Calculated properties

formula, system, functional, remark, adsorbed-product state energy with respect to the isolated reactants [eV], "reaction energy including product desorption, relative to the separated reactants [eV]"
amorphous SiO2 with 4.1 OH/nm², "reaction [C2H3O2]* + Hf(NEtMe)4 → NEtMe* + [C2H3O2]Hf(NEtMe)3 (Hf(NEtMe)4 = tetrakis(ethylmethylamido)hafnium) at a full inhibitor layer of acetic acid (bound by AcOH + OH* → C2H3O2* + H2O; 3.4 per nm²), less one molecule per cell,, A = 1.45 nm² per cell", optB88-vdW//r2SCAN+rVV10, not checked against measurements; one patch of a glass that a learned potential made; the slab has a lower form, -1.87, -0.76